{"compound": "AlInScN3", "space_group": "Cm, no. 8", "system": "(001) biaxial strain, ε = -1.2%", "method": "GGA-PBEsol", "calculated smallest direct gap [eV]": 1.721}